WGaI6 [F-43m] by DFT (r2SCAN) => crystal density 4.934 g/cc, mean nearest-neighbour (NN) spacing 2.861 angstrom, lattice parameter a 11.10 angstrom, mean first-shell distance at the I site 2.710 angstrom
Sb3Al5PAs7 [Pm] by DFT (r2SCAN) => crystal density 4.345 g/cc, mean nearest-neighbour (NN) spacing 2.480 angstrom, lattice parameter a 6.749 angstrom, unit cell dimension b 4.058 angstrom, length of lattice vector c 14.73 angstrom, conventional unit-cell parameter β 90.62 degrees
CuRh2O4 [Fd-3m] by DFT (r2SCAN) => crystal density 7.164 g/cc, mean nearest-neighbour (NN) spacing 2.016 angstrom, lattice parameter a 8.518 angstrom, mean distance between the oxygen site and the 4 closest atoms 2.032 angstrom
ordered Ge0.5Sn0.5Zr3C3 [R3m] by DFT (r2SCAN) => crystal density 5.452 g/cc, mean nearest-neighbour (NN) spacing 2.208 angstrom, lattice parameter a 3.558 angstrom, length of lattice vector c 67.58 angstrom, mean first-shell distance at the Zr site 2.186 angstrom
MoGe [Pnma] by DFT (r2SCAN) => crystal density 8.679 g/cc, mean nearest-neighbour (NN) spacing 2.549 angstrom, lattice parameter a 6.012 angstrom, unit cell dimension b 3.249 angstrom, length of lattice vector c 6.605 angstrom, mean distance between the molybdenum site and the 6 closest atoms 2.636 angstrom
C26H26Br2N2Te3 [P-1] by rVV10 => crystal density 2.281 g/cc, mean nearest-neighbour (NN) spacing 1.230 angstrom, lattice parameter a 9.128 angstrom, unit cell dimension b 12.81 angstrom, length of lattice vector c 13.02 angstrom, mean distance between the tellurium site and the 2 closest atoms 2.076 angstrom
Zn2Ge2AsP2Sb [P1] by DFT (r2SCAN) => crystal density 4.937 g/cc, mean nearest-neighbour (NN) spacing 2.395 angstrom, lattice parameter a 5.669 angstrom, unit cell dimension b 5.686 angstrom, length of lattice vector c 6.836 angstrom, mean distance between the germanium site and the 4 closest atoms 2.444 angstrom
C6H8N2Se2 [P21/c] by r²SCAN+D3(BJ) => crystal density 2.170 g/cc, mean nearest-neighbour (NN) spacing 1.287 angstrom, lattice parameter a 3.757 angstrom, unit cell dimension b 12.16 angstrom, length of lattice vector c 8.931 angstrom, conventional unit-cell parameter β 93.75 degrees